Formula	Space group	Method	Result
BiCdCa₂Sb	No. 36	r²SCAN+rVV10 shifted to the HSE06 gap	calculated onset above band gap 0.36 eV; onset of direct absorption at 10 per μm 1.95 eV; direct absorption at 589 nm 14 per μm; efficiency of an ideal solar cell 0.5 μm thick by direct absorption 14.0 %
HgNa₂K₂As₂	No. 166	r²SCAN+rVV10	calculated band gap 1.03 eV